DFT results

r2SCAN ΔSCF run on orthorhombic Hf₀.₅Zr₀.₅O₂ capacitor with TiN(111) electrodes and an excess of 5.6 oxygen atoms per nm², O atom (bonded to 1 Hf at 2.10 Å, 2 Zr at 2.14 to 2.22 Å and 1 Y at 2.26 Å; bonded to the added Y; 3.6 Å into the orthorhombic Hf0.5Zr0.5O2 from the electrode's outer plane that the polarization points towards) at Y on Hf's site (2.9 Å into the orthorhombic Hf0.5Zr0.5O2 from the electrode's outer plane that the polarization points towards) in a stack (remark: atoms' shifts narrowly missed their lab check; one small model of the interface; the oxide has a head-to-head domain wall; the shift's zero is unsure by a few tenths of an eV) finished: O 1s BE shift with respect to the mean pristine orthorhombic Hf₀.₅Zr₀.₅O₂ line between 3 and 5.5 Å from the metal = 0.17 eV
HSE06 at r2SCAN's lattice run on wurtzite beryllium oxide (P6₃mc), complex formed by a B-on-Be substitution and a B-on-Be substitution (B_{Be}–B_{Be}), defect charge 0, C1 point symmetry finished: d_min(B–O) at the defect = 1.405 angstrom, ⟨d(B–O)⟩ (2 neighbors, defect B with the larger minimum B–O distance) = 1.505 angstrom